Computed values

At the PBEsol level, orthorhombic SnAl$_{20}$Cu$_{3}$Ca$_{6}$ in Cmm2 shows a cell length a of 5.909 Å, a lattice constant b of 17.71 Å and a lattice parameter c of 11.35 Å.
At the MEAM (force field) level, the monoclinic CoFe$_{4}$(001) surface in C2/m (10.3 Å film) shows a surface formation energy of 2.4 J/m2.
At the MACE-MPA-0 (machine-learned potential) level, the rock-salt ZnO(001) surface (8.5 Å film) shows a surface formation energy of 0.7 J/m2.
At the PBE level, the trigonal ordered Cd$_{0.5}$Zn$_{0.5}$S$_{0.5}$Se$_{0.5}$(11$\bar{2}$0) surface in P3m1 (6.1 Å film) shows a mean nearest-neighbor separation of 2.410 Å, a separation of the film's two opposite outermost atomic planes of 4.706 Å and a shortest nearest-neighbor distance of 2.292 Å.